DFT results

Crystal & Space group & Method & Result \\
\hline
AlHf2 & P6_3/mmc & r²SCAN & formation energy -0.31 eV/atom \\
Y2Ag15Zn2 & R-3m & r²SCAN & permittivity at 633 nm (ε1) -15; permittivity at 633 nm (ε2) 7.9 \\